First-principles data

La3Co7Pd2 (R-3m, #166), on the lattice of La3Ir7Pd2 by DFT-PBEsol → magnetic moment 0.70 μB per atom